First-principles data

1. amorphous InGaZnO4, H atom (neighbours Ga at 1.60 Å (which has 3 O); nearest O at 2.62 and 2.77 Å) at an O vacancy holding one H (charge 0; as H on metal; the missing O was bonded to 1 In, 1 Ga and 1 Zn; nearest metals Ga at 1.8 Å, In at 2.0 Å, Zn at 2.5 Å, Zn at 2.8 Å and Ga at 3.6 Å): r²SCAN (remark: a learned potential made the glass; it may ionize in a larger cell; this form is never the stable one in HSE06) s contribution to the local spin moment in the PAW sphere 0.027 electrons
2. amorphous Ga-Zn oxide (Ga:Zn = 5:1), O atom (neighbours Ga at 1.89 Å (which has 5 O), Ga at 1.91 Å (3 O), Ga at 2.03 Å (5 O), Zn at 2.38 Å (5 O); 2.5 Å from the defect) at an O vacancy holding two H (charge +1; as H2; the missing O was bonded to 3 Ga; nearest metals Ga at 1.7 Å, Ga at 2.6 Å, Ga at 2.8 Å, Ga at 2.9 Å and Ga at 3.4 Å): HSE06 on r2SCAN geometries (remark: a learned potential made the glass; this form is never the stable one in HSE06) s contribution to the local spin moment in the PAW sphere 0.007 electrons, p component of the local spin magnetization in the PAW sphere 0.047 electrons
3. indium gallium oxide (amorphous, 1 In per 5 Ga), Ga atom (neighbours O at 1.83, 1.83, 1.85 and 1.97 Å; nearest metal Ga at 3.04 Å; 4.5 Å from the defect) at an O vacancy holding two H (charge +1; as H2; the missing O was bonded to 3 Ga; nearest metals Ga at 2.2 Å, Ga at 2.2 Å, Ga at 2.5 Å, In at 3.5 Å and Ga at 3.7 Å): LAK on r2SCAN geometries (remark: a learned potential made the glass; it may ionize in a larger cell; this form is never the stable one in HSE06) s contribution to the local spin moment in the PAW sphere 0.002 electrons, p component of the local spin magnetization in the PAW sphere 0.002 electrons, atomic d spin population ρ_d within the PAW radius 0.001 electrons
4. gallium zinc oxide (amorphous, 1 Ga per 1 Zn), Ga atom (neighbours O at 1.85, 1.87, 1.96 and 2.24 Å; nearest metal Ga at 2.89 Å; 1.81 Å from the defect) with the most spin in its sphere at an O vacancy (charge +1; the missing O was bonded to 2 Ga and 1 Zn; nearest metals Ga at 1.8 Å, Ga at 1.9 Å, Zn at 2.6 Å, Ga at 3.5 Å and Ga at 3.8 Å): r²SCAN (remark: a learned potential made the glass; this form is never the stable one in HSE06) s contribution to the local spin moment in the PAW sphere 0.066 electrons, p component of the local spin magnetization in the PAW sphere 0.082 electrons, atomic d spin population ρ_d within the PAW radius 0.008 electrons
5. indium zinc oxide (amorphous, 1 In per 2 Zn), Zn atom (neighbours O at 1.91, 2.00, 2.10 and 2.11 Å; H at 1.80 Å; nearest metal In at 3.05 Å; 1.8 Å from the defect) at interstitial H (charge 0; as H on metal; nearest metals Zn at 1.7 Å, Zn at 1.8 Å, Zn at 2.5 Å, Zn at 3.1 Å and In at 3.3 Å): r²SCAN (remark: a learned potential made the glass; the structure isn't a minimum in HSE06; this form is never the stable one in HSE06) s contribution to the local spin moment in the PAW sphere -0.008 electrons, p component of the local spin magnetization in the PAW sphere -0.006 electrons, atomic d spin population ρ_d within the PAW radius 0.064 electrons